Computed values

| Compound | Symmetry | Functional | Formation enthalpy [eV per atom] |
|---|---|---|---|
| Ag2TaNbO6 | Fm-3m, No. 225 | PBEsol | -1.95 |